clean β-Si₃N₄(0001) surface, C atom (bonded to 3 H and Al) of intact adsorbed AlMe3, coverage 0.67 per nm² by r2SCAN on r2SCAN+rVV10 geometries (remark: the surface is metastable, as it has a lower form; at best metastable, as a reacted form is lower) -> atoms-in-molecules (AIM) charge on C in the ground state -0.77 e, Bader atomic charge q(C) in the core-hole final state, hole charge counted -1.39 e, number of electrons gained by the adsorbate on core-hole formation from Bader analysis, which overestimates the charge transfer 0.18
elementary step CHC* → C2* + H* on the Ru/Si-terminated (110) surface of RuSi in the CsCl structure type by harmonic transition-state theory on rev-vdW-DF2 (remark: this method missed its lab check on barriers; the surface itself rearranges) -> log10 of the forward rate constant in s⁻¹ at 200 °C -2.7, log10 of the forward rate constant in s⁻¹ at 300 °C 0.1, log10 of the forward rate constant in s⁻¹ at 400 °C 2.0, log10 of the reverse rate constant in s⁻¹ at 300 °C, per site at unit coverages 6.5
amorphous In-Zn oxide (In:Zn = 1:1), O atom (bonded to 1 In and 3 Zn; 2.73 Å from the defect) at an O vacancy (charge +2; the missing O was bonded to 1 In and 3 Zn; nearest metals Zn at 1.9 Å, In at 2.1 Å, Zn at 2.2 Å, Zn at 3.1 Å and Zn at 3.2 Å) by r2SCAN meta-GGA (remark: such values missed their lab check; a learned potential made the glass) -> ¹⁷O NMR quadrupolar coupling parameter C_Q 2.78 MHz, EFG asymmetry parameter η 0.57
P21/c Hf₀.₅Zr₀.₅O₂ co-doped with 6.25% Ga and 6.25% Sc on the cation sublattice, charge-compensated by vacancies on 3.12% of O sites, stress-free, one quasi-random Hf14Zr14Ga2Sc2O62 cell by DFT-LDA (remark: not checked against measurements) -> shortest lattice parameter of the pseudocubic cell 5.050 Å, intermediate pseudocubic lattice parameter 5.133 Å, longest cell edge in the pseudocubic setting 5.212 Å
reaction Co(Me-amd)2* → Co(CH3NC(CH3)NCH2)(Me-amd)* + H* on Co(0001), Me-amd: N,N'-dimethylacetamidinate by rev-vdW-DF2 (remark: this method puts whole depositions too far uphill) -> reaction energy relative to isolated adsorbed species, without coadsorbate interactions -0.06 eV
cobalt impurity at the CSL Σ3 (111)[11̄0] symmetric tilt boundary in face-centred cubic rhodium, most stable site, one solute atom per 0.75 nm² by r2SCAN meta-GGA -> shortest Co–Rh interatomic distance involving the solute 2.66 Å, Bader charge of the Co solute 0.48 e, magnetic moment of the Co solute (Hirshfeld) 2.20 μ_B, Voronoi polyhedral volume of the Co solute atom 13.4 Å3
(110) face of silicon capped with hydrogen atoms, reaction SiH3(g) + H* → SiH4(g) (abstraction by a radical) at a surface Si atom, 1.25 nm² cell by HSE06-D3(BJ)//r2SCAN+rVV10 with a CCSD(T) cluster correction (remark: r2SCAN+rVV10 missed its lab check on barriers; no saddle was found; the barrier from the intact adsorbed state is unknown) -> overall energy barrier including desorption (largest rise from any state to a later one) 0.19 eV
the reaction Ta(NH)Br2* → Ta(HBr)NBr* on N-terminated ε-TaN(10-11) by RPBE//rev-vdW-DF2 (remark: only an estimate, as no saddle converged) -> Ea from the adsorbed reactant 2.41 eV
lutetium-doped wurtzite AlN (16.7% of cation sites), (0001) film at +2% biaxial strain, one quasi-random Al40Lu8N48 cell, uniform polarization reversal through the layered hexagonal structure by DFT-LDA (remark: not checked against measurements) -> ΔEsw (switching barrier) 212.2 meV per formula unit, energy of the switched state referenced to the as-built state, dopants staying on the same sites 1.7 meV per formula unit, c-axis spontaneous polarization, half the polarization change on switching 110.7 μC/cm²
gas-phase reaction SiCl3(CH2CH2CH3) + Si(NH2)(OSiH3)3 → SiCl2(NH2)(CH2CH2CH3) + SiCl(OSiH3)3, second reactant: a molecular model of an amino group on oxide; surface modeled: silicon oxynitride by r2SCAN-D4//ωB97X-D3(BJ) (remark: not checked against measurements) -> ΔHr(T = 298 K) -3.0 kJ mol⁻¹
bare Ru(0001) versus methylated amorphous SiO2 (a model of SiOCH), with 2.8 Si-CH3 and 1.4 OH per nm², initial uptake of bis(ethylcyclopentadienyl)ruthenium after the inhibitor iodoethane (100 Pa; a full layer wherever it stays), precursor at 10 Pa by transition-state theory on r2SCAN+rVV10 (no better than guessing on published processes) (remark: this method missed its lab check on sticking probabilities; first steps on ideal surfaces, not a film's selectivity; one patch of a glass that a learned potential made; the slab may have a lower form; this approach missed its lab check on selectivity; uptake on Ru(0001) is rough; uptake on SiOCH may be too high) -> base-10 logarithm of the uptake rate on Ru(0001) relative to SiOCH at 250 °C 12.1, base-10 logarithm of the uptake rate on Ru(0001) relative to SiOCH at 350 °C 9.3
gas-phase negative ion formation via e⁻ + RhOF₂ → RhF₂⁻ + O by ωB97M-V//ωB97X-D3(BJ) (remark: not checked against measurements) -> thermochemical threshold at 0 K 0.28 eV
BaTiO₃(001) slab in the tetragonal P4mm phase between two O-terminated RuO₂(110) contacts held at equal potential, 11 cation planes thick, ending in TiO2, rutile RuO2 strained to fit the film, abrupt single-domain model by TASK on r2SCAN+rVV10 geometries (remark: not checked against measurements; sensitive to spin) -> out-of-plane electric field in the film (negative when opposite to the polarization) 0.0 MV/cm
4-layer stack of InSe in AbbA BccB CaaC AbbA stacking, sites lettered from the bottom, anions in capitals, in an applied vertical field D/ε0, positive upward, atoms held fixed by rev-vdW-DF2 (remark: not checked against measurements) -> out-of-plane electronic polarizability per unit area divided by ε_0 (slope of potential step vs. field) 30.06 Å
niobium [Im3̄m], isolated [111] nanowire with a diameter of 1.24 nm, made, 19 atoms per repeat by r2SCAN meta-GGA -> N_broken/N_bulk for bonds no longer than 3.45 Å in the ideal cut 23 %, undercoordinated atom fraction (as cut, before relaxation) 63 %
amorphous InGaZnO4 of low density (5.24 g/cm³), O atom (bonded to 2 Ga and 1 Zn at 1.82 to 2.03 Å), defect-free, quenched sample 3 by HSE06 on r2SCAN geometries (remark: such values missed their lab check; a learned potential made the glass) -> ¹⁷O NMR quadrupolar coupling parameter C_Q 4.05 MHz
α-quartz SiO2 [P3221], Nb on Si's site, in its lowest form at each charge by DD-r2SCAN (remark: the supercell may bias an open shell's anisotropy; not checked against measurements) -> dΔE_f/dε for (001) in-plane biaxial strain (positive in tension), q = -1, εF = 0 at the VBM -91 meV/%, lowest slope of formation energy vs. tensile strain among defect orientations, uniaxial stress along [100], charge -1, Fermi level at the valence band maximum -61 meV/%, maximum strain derivative of the defect formation energy over orientations, uniaxial tension along [100], charge state -1, Fermi level at the VBM 6 meV/%
unsupported 8-cation-layer Hf₀.₅Zr₀.₅O₂ (110) slab cleaved from the monoclinic P21/c phase, Hf and Zr in alternate planes, with 3 H2O taken up on each face per 38 Å² cell by one-shot HSE06 on r2SCAN+rVV10 orbitals and geometries (remark: not checked against measurements) -> relative energy (references: bulk monoclinic P21/c and free H₂O, 0 K) -62.2 meV per cation, ΔE_bulk of the parent phase relative to the m-phase (P21/c) 0.1 meV per cation
hydroxylated (1̄11) surface of monoclinic ZrO₂, with 4.5 bridging OH groups per nm², reaction O-H* + Hf(NMe2)4 → O-Hf(NMe2)3* + HNMe2 (Hf(NMe2)4 = tetrakis(dimethylamido)hafnium) at a full inhibitor layer of butanal (bound by butanal + H* → C4H9O*; 3.0 per nm²), 1.33 nm² cell by r2SCAN+rVV10 (remark: not checked against measurements) -> E(adsorbed products) − E(separated reactants) -1.15 eV
amorphous In-Ga-Zn oxide (In:Ga:Zn = 4:2:3), 12 O atoms (those within 4 Å of the defect) at an O vacancy (charge 0; the missing O was bonded to 2 In and 2 Zn; nearest metals In at 2.1 Å, Zn at 2.1 Å, Zn at 2.6 Å, In at 3.2 Å and In at 3.5 Å) by r2SCAN meta-GGA (remark: not checked against measurements; a learned potential made the glass; it may ionize in a larger cell; includes a lasting rearrangement of the glass) -> average defect-induced change in the initial-state O 1s binding energy of the same atoms 0.20 eV
free-standing ML TiS₃ with N incorporated on an interior S lattice site by rev-vdW-DF2 (remark: not checked against measurements) -> neutral formation energy from N₂ gas and α-S 2.31 eV
the reaction Zr(N(CH3)2)2* → Zr(N(CH3)2)* + N(CH3)2* on Si-terminated ZrSi2(021) (axes c < a < b) by harmonic transition-state theory on rev-vdW-DF2 (remark: this method missed its lab check on barriers) -> log10 of the forward rate constant in s⁻¹ at 200 °C 3.5, log10 of the forward rate constant in s⁻¹ at 300 °C 5.2, log10 of the forward rate constant in s⁻¹ at 400 °C 6.4, log10 of the reverse rate constant in s⁻¹ at 300 °C, per site at unit coverages 1.6
4H-SiC(0001), with one OH on each top Si atom, ordered monolayer of the aminosilane C22H49NSi (O-H* + R-SiMe2(NMe2) → O-SiMe2R* + HNMe2, R = octadecyl), 2.44 molecules per nm², 1 per cell by r2SCAN+rVV10 on rev-vdW-DF2 geometries (remark: this kind of calculation missed its lab check; on the hexagonally stacked one of this polytype's two terraces; such changes were mostly too negative) -> Φ_coated − Φ_uncoated (step in E_vac at zero band bending) -0.16 eV
atomic O adsorbed on Mo(110) precovered with 10.7 CO per nm², 1.12 nm² cell by rev-vdW-DF2 (remark: this method missed its lab check on clean surfaces) -> formation energy (reference species: H₂O(g), H₂(g)) -1.04 eV, adsorption energy relative to that on the clean surface (positive = destabilized) 0.79 eV
substitutionally doped TiO₂ (α-PbO₂ prototype, 16 formula units) with Al occupying 1 of the Ti sites and F occupying 1 of the O sites, lowest arrangement found, stress-free by HSE06 on r2SCAN+rVV10 geometries (remark: the same calculation in r2SCAN+rVV10 missed its lab check; these methods wrongly put other TiO2 phases below rutile; the α-PbO2-type cell's phonons weren't tested) -> energy difference ΔE relative to the rutile structure 2.1 meV per formula unit
(100)-oriented Si₀.₅Ge₀.₅ in the 2×1 dimer reconstruction with one chemisorbed H at every dimer atom, Cl atom (bonded to Si of the surface) of reacted ClF3 (split into Cl (on Si) and 3 × F (on Si)), coverage 0.82 per nm² by HSE06 ΔSCF on r2SCAN+rVV10 geometries (remark: one random arrangement of the alloy; other products may be lower) -> Cl 2p3/2 core-level binding energy (CLBE, from the surface's pre-adsorption vacuum level, aligned to one measured peak) 203.70 eV
D022 TaNi3 [I4/mmm], r2SCAN structure by PBEsol + Boltzmann transport with a constant mean free path (remark: the same calculation in r2SCAN missed its lab check) -> 295 K ordinary Hall coeff. (low field, B along a, − for electrons, + for holes) 1.20 ×10⁻¹⁰ m³/C, low-field ordinary Hall coefficient RH at 295 K for B ∥ c 0.450 ×10⁻¹⁰ m³/C, 295 K ordinary Hall coeff. (low field, avg. over directions, − for electrons, + for holes) 0.951 ×10⁻¹⁰ m³/C
gadolinium-doped wurtzite Al₀.₇₅Sc₀.₂₅N (16.7% of cation sites), stress-free, one quasi-random Al28Sc12Gd8N48 cell, uniform polarization reversal through the layered hexagonal structure by r2SCAN+rVV10 -> c-axis spontaneous polarization, half the polarization change on switching 102.6 μC/cm², mean anion displacement relative to the cations 1.056 Å, path-averaged effective charge of an anion -3.01 e
Ni(PF₃)₄ adsorbate on NiSi₂(111), Si-terminated by optB88-vdW//rev-vdW-DF2 (remark: the same calculation in rev-vdW-DF2 missed its lab check) -> chemisorption or physisorption energy (negative if bound) -0.68 eV, formation energy w.r.t. Ni(s) + HF(g) + PH₃(g) + H₂(g) -8.74 eV
gas-phase dissociative ionization e⁻ + Hnacnac → CH3NHC(CH2)CHC(CH3)NCH3⁺ (rearranged) + H + 2 e⁻, parent molecule: N,N'-dimethyl-2,4-pentanediimine (enamine) by ωB97M-V//ωB97X-D3(BJ) -> thermochemical threshold at 0 K 10.29 eV
polar orthorhombic (Pca21) HfO2 with Ba on 3.12% of the cation sites and compensating vacancies on 1.56% of the O sites, (111) film at -1% biaxial strain, one quasi-random Hf31BaO63 cell, uniform polarization reversal with the polar and spacer layers swapping roles by DFT (PBEsol) (remark: the same calculation in r2SCAN+rVV10 missed its lab check; the saddle didn't fully converge; real films switch at far lower fields) -> forward-switching intrinsic Ec, from the steepest gradient of the energy–polarization path 14.2 MV/cm, intrinsic coercive field for backward switching, from the steepest slope of the energy path 11.2 MV/cm
CCHCHCHC* + O* → CCHCCHC* + OH* on Ru(0001) by harmonic transition-state theory on r2SCAN+rVV10//rev-vdW-DF2 (remark: the same calculation in rev-vdW-DF2 missed its lab check on barriers; the barrier may be too low, as DFT didn't follow the whole path) -> common logarithm of the rate constant of the forward reaction in s⁻¹ per site, at 200 °C and unit coverages -13.7, common logarithm of the rate constant of the forward reaction in s⁻¹ per site, at 300 °C and unit coverages -9.0, common logarithm of the rate constant of the forward reaction in s⁻¹ per site, at 400 °C and unit coverages -5.7, log10 of the reverse rate constant in s⁻¹ at 300 °C, per site at unit coverages 1.9